Computed values

NiHfSi2 (Pmn2_1), +0.5% biaxial strain parallel to (001) by GGA-PBEsol -> V/N 13.9 A^3/atom